Computed values

In2Ga2P3Sb [Cm]
functional: PBEsol
volume: 24.8 Å³/atom

Zr4GeC2S(11-20) surface [P-6m2], 6.7 Å thick film
functional: PET-OMAD-S (machine-learned potential)
surface energy: 2.20 J/m2

Y2Zn2Al [P4/mbm], (100) surface, 13.8 Å film
functional: BLYP
remark: doubtful: it includes the strain energy of another functional's geometry
surface energy: 0.83 J/m2

PdCu2Sn2 [P-6m2]
functional: PET-OMat-S (machine-learned potential)
bulk modulus: 97 GPa

Y2AgCu4Ga3 [C222], Si substituting for Ga (4-fold site), 1 in 9
functional: LDA
density of states within about 0.4 eV of the Fermi level: 0.525 states/eV per atom

Zr3Ir2PdAl3(10-10) surface [P-62m], 6.2 Å thick film
functional: HISS
remark: doubtful: it includes the strain energy of another functional's geometry
surface energy: 2.39 J/m2

Zr3GeO8 [I-42m], Er_{Zr} center (4-fold site), 1 out of 12
functional: HSE06
theoretical widest gap near the Fermi level: 3.086 eV
theoretical gap between filled and empty levels: 0.873 eV
net spin moment of the cell: 4 μB
largest spin moment on one atom: 3.386 μB

SiTe2 [Ibam]
functional: PET-OMat-S+D3(BJ) (machine-learned potential)
energy of formation: 0.02 eV/atom

HCoO2(11-20) surface [R-3m], 11.4 Å thick film
functional: r2SCAN
ionization energy: 5.29 eV

AgHS(110) surface [Ama2], 8.6 Å thick film
functional: HSE12s
electron affinity: 3.38 eV

AlNbO4 [P2/c], (001) surface, 12.2 Å film
functional: TASK
electron affinity: 3.03 eV

Ti4Ta3NbC8 [P-1], Si_{C} center (site 4 of 4), 1 out of 16
functional: PBEsol
substitution energy: 3.29 eV

K2CuP [Cmcm], neutral Vac_{P} center, 32-atom supercell
functional: DD-RSH-CAM
theoretical widest gap near the Fermi level: 0.771 eV
theoretical gap between filled and empty levels: 0.346 eV
net spin moment of the cell: 1 μB
largest spin moment on one atom: 0.042 μB

Hf4TiC5(100) surface [I4/m], 10.8 Å thick film
functional: PBEsol
density of states within about 0.2 eV of the Fermi level: 0.195 states/eV per atom

Hf3ZrC2N2(010) surface [C2/m], 8.1 Å thick film
functional: LDA
remark: doubtful: it includes the strain energy of another functional's geometry
surface energy: 3.66 J/m2

CePtZn(001) surface [Pnma], 4.0 Å thick film
functional: r2SCAN+SOC
density of states within about 0.2 eV of the Fermi level: 1.394 states/eV per atom
largest spin moment on one atom: 1.048 μB
largest orbital moment on one atom, in size: 0.304 μB